Simulation summary

- B2 W0.5Mo0.5: PET-MAD-S 1.6 (machine-learned potential) average volume per atom 15.9 Å^3/atom
- Ta2MoVC4 (R-3m), +0.5% biaxial strain in the (0001) plane: GGA-PBEsol average volume per atom 10.3 Å^3/atom
- Mg3S2Te (P3m1): PET-OMAD-S (machine-learned potential) average volume per atom 25.8 Å^3/atom
- MnPtAs (P-62m), spins ferromagnetic: GGA-PBE average volume per atom 16.3 Å^3/atom